{"formula": "bare monoclinic ZrO2(-111)", "case": "band of the antisymmetric C-H stretch of CH3 bonded to N (the higher in wavenumber of 2 such; one mode per cell) at the reacting site after the step SiMe3(NMe2) → SiMe3* + NMe2*, 1.3 nm² cell", "xc": "r²SCAN+rVV10", "remark": "the product may have lower forms", "mean length of the stretching bonds [Å]": 1.095, "Cartesian force constant between the bond's two atoms (along the bond) [eV/Å²]": 29.2}
{"formula": "Ge(111):H with one H on every atop site", "case": "band of the symmetric Si-C stretch of CH3 bonded to Si (one mode per cell) at the reacting site after the step Ge-H* + SiMe3(NMe2) → Ge-SiMe3* + HNMe2, lateral cell size 1.2 nm²", "xc": "GGA-PBEsol", "remark": "the product may have lower forms", "mean length of the stretching bonds [Å]": 1.875}
{"formula": "α-cristobalite SiO2(101) with 4.9 single silanols per nm²", "case": "band of the antisymmetric Ti-O stretch of O bonded to C and Ti (mixed with the O-C stretch of CH3 bonded to O; one mode per cell) at the reacting site after the step Hf-O-H* + Ti(OMe)4 → Hf-O-Ti(OMe)3* + MeOH (earlier: HfCl4 binds at O-H and loses Cl as HCl, then H2O replaces the grafted group's Cl with OH, releasing HCl (three times)), 1.6 nm² cell", "xc": "r²SCAN+rVV10", "remark": "the product may have lower forms", "mean length of the stretching bonds [Å]": 1.783, "Cartesian force constant between the bond's two atoms (along the bond) [eV/Å²]": 23.9, "share of the named motion in the band [%]": 70}
{"formula": "bare Ru(0001)", "case": "band of the symmetric Ru-C stretch of CH bonded to two C and Ru (2 modes per cell) at the reacting site after the step RuCp2 → Ru(C5H5)* + C5H5*, 1.0 nm² cell", "xc": "GGA-PBEsol", "remark": "the product may have lower forms", "mean length of the stretching bonds [Å]": 2.250}